Calculated properties

r²SCAN+rVV10 predicts that HfCl4 adsorbed on a full inhibitor layer of benzoic acid (bound by PhCOOH + OH* → C7H5O2* + H2O; 5.0 per nm²), less one molecule per cell, on amorphous HfO2 with 6.7 OH per nm² (1.19 nm² cell) (remark: one patch of a glass that a learned potential made) has a shortest distance from the molecule's Hf to an inhibitor's C of 3.64 Å, a h(Hf) of the precursor above the uppermost heavy atom of the unperturbed layer of -1.2 Å and a net Bader charge of the adsorbed molecule of -0.02 e.